HSE06-D3(BJ)//r2SCAN+rVV10 gives the reaction C6H9* + H2O → BuCCH + OH* at a full inhibitor layer of 1-hexyne (bound by BuCCH + OH* → C6H9* + H2O; 5.0 per nm²) on amorphous HfO2 with 6.7 OH per nm² (1.19 nm² cell) (remark: r2SCAN+rVV10 missed its lab check on layers' densities and losses; one patch of a glass that a learned potential made; other bonds change too; the reference surface relaxed to a lower form) an activation barrier relative to the adsorbed state of 0.84 eV, a ΔETS (vs. separated reactants) of 0.02 eV, a reaction energy from the separated reactants to the adsorbed products of -0.94 eV, a reaction energy from the separated reactants to the separated products of -0.55 eV and an energy cost of desorbing the volatile by-product of 0.38 eV.

optB88-vdW//r2SCAN+rVV10 gives the reaction Ru(acac)3 → C15H20O6Ru* + H* (by C-H scission; Ru(acac)3 = tris(acetylacetonato)ruthenium) at a full inhibitor layer of acetic acid (bound by AcOH → C2H3O2* + ½ H2; 7.6 per nm²), less one molecule per cell, on Ru(0001) (clean surface) (1.57 nm² supercell) (remark: not checked against measurements) a ΔETS (vs. separated reactants) of 0.22 eV, an activation barrier relative to the adsorbed state of 1.60 eV, an inhibitor-induced shift in transition-state energy (inhibited minus uninhibited surface, each at its best site) of 2.94 eV and a reaction energy from the separated reactants to the adsorbed products of -0.14 eV.

transition-state theory on optB88-vdW//r2SCAN+rVV10 gives the reaction Mo(CO)6 → Mo(CO)5* + CO* at a full inhibitor layer of methanethiol (bound by MeSH → CH3S* + ½ H2; 6.2 per nm²), less one molecule per cell, on bare TiN(100) (1.78 nm² cell, gas at 10 Pa) (remark: not checked against measurements; with estimated vibrations) a log k (base 10, k in s⁻¹) for the surface reaction from the adsorbed state at 250 °C of -3.2.

transition-state theory on rev-vdW-DF2//r2SCAN+rVV10 predicts that the reaction Hf(NMe2)4 → C8H23HfN4* + H* (by C-H scission; Hf(NMe2)4 = tetrakis(dimethylamido)hafnium) at a full inhibitor layer of benzenethiol (bound by PhSH → C6H5S* + ½ H2; 2.0 per nm²), less one molecule per cell, on W(110) (clean surface) (lateral cell area 1.48 nm², under 10 Pa of gas) (remark: not checked against measurements; with estimated vibrations) has an Arrhenius activation energy Ea with the adsorbed state as initial state, T = 250 °C of 0.40 eV, a log k (base 10, k in s⁻¹) for the surface reaction from the adsorbed state at 250 °C of 9.3, a decadic logarithm of the reverse reaction rate constant, k in s⁻¹, at 250 °C of 6.4 and a log10 of the reactive uptake coefficient at 250 °C of 0.0.

transition-state theory on r2SCAN+rVV10 predicts that the reaction C10H23Si* + H2O → C10H24OSi + H* at a full inhibitor layer of (dimethylamino)dimethyl(octyl)silane (bound by SiMe2(nOct)(NMe2) + H* → SiC10H23* + C2H7N; 2.8 per nm²) on amorphous SiO2 with 4.1 OH per nm² (1.45 nm² cell, gas at 10 Pa) (remark: this method missed its lab check on layers' densities and losses; one patch of a glass that a learned potential made; the reference surface relaxed to a lower form; the slab has a lower form) has a log10 of net reaction events per site per second at 150 °C, disregarding competing reactions of -9.9, a log10 of net reaction events per site per second at 250 °C, disregarding competing reactions of -8.1, a log10 of net reaction events per site per second at 350 °C, disregarding competing reactions of -6.9 and a log10 of net reaction events per site per second at 450 °C, disregarding competing reactions of -6.0.

rev-vdW-DF2//r2SCAN+rVV10 gives the reaction C8H17S* + H2 → OctSH + H* at a full inhibitor layer of 1-octanethiol (bound by OctSH → C8H17S* + ½ H2; 6.1 per nm²) on Cu(111) (clean surface) (1.48 nm² supercell) (remark: r2SCAN+rVV10 missed its lab check on layers' densities and losses) a reaction energy from the separated reactants to the adsorbed products of 0.75 eV, a reaction energy from the separated reactants to the separated products of 2.11 eV, an overall reaction energy, separated reactants to separated products (annealed surface) of 1.88 eV and an energy cost of desorbing the volatile by-product of 1.36 eV.